Computed values

When Cl substituting for Ir at the Σ3 (111)[1-10] symmetric tilt grain boundary in CsCl-type IrAl (substituting on the most open Ir site, one solute atom per 0.62 nm²) is calculated with DFT-r2SCAN (remark: not checked against measurements; the solute relaxes over 1 Å off that site), the segregation energy E_seg (zero: solute substituting in bulk IrAl, negative: bound) is -2.96 eV.

We ran DFT-r2SCAN on Ir-for-Al substitution at the CSL interface of IrAl(110) and WC-type TaN(0001) (Ta-terminated) (substituting on the most open Al site, one antisite atom per 1.14 nm², matched at 9:16 surface cells, rotated by 5.9°, TaN strained by -0.4% and -4.2%) (remark: not checked against measurements; an idealized interface, with no sites tried inside the TaN) and found that its segregation energy E_seg (zero: solute substituting in bulk IrAl, negative: bound) is -2.21 eV.

When Cl substituting for Al at the metastable form of the coincidence interface of IrAl(110) with O-terminated α-quartz SiO2(0001) (one impurity atom per 1.27 nm², near-coincidence match of 10:6 surface cells, in-plane rotation 0°, misfit accommodated by straining SiO₂ 1.4% and -0.6%) is calculated with RPBE (remark: not checked against measurements; an idealized interface, with no sites tried inside the SiO2; the partner has distorted; the clean interface may be only metastable; the solute relaxes over 1 Å off that site), the min E_seg vs. substitutional solute in bulk IrAl (E_seg < 0: segregation favored) is -3.34 eV.